Simulation summary

ordered BaTe0.25S0.75 in Pm-3m was studied in PBEsol0 (remark: doubtful: it includes the strain energy of another functional's geometry), where its alloy formation enthalpy from the Fm-3m parent compounds BaS and BaTe equals 77.33 meV/atom.